crystal, space group, system, functional, result
MgSO₄, No. 141, "(1 1 0)-oriented surface, 7.0 Å slab", hybrid DFT (HSE06), average nearest-neighbour interatomic distance 1.583 Å; geometric slab thickness excluding atomic radii 6.427 Å; shortest interatomic distance 1.465 Å
IrB₃, No. 187, "(112̄0)-oriented surface, 4.4 Å slab", r2SCAN+D3(BJ)+SOC, calculated bandgap 0.00 eV
Mn₂SrBaF₁₂, No. 166, -, hybrid DFT (HSE06), net magnetization 0.38 μB/atom
Co3Ga, Fm-3m, -, GAM, DOS near EF (about ±0.4 eV) 1.188 states/eV per atom; spin polarisation near the Fermi level -70.25 %; highest spin moment of any atom 1.919 μ_B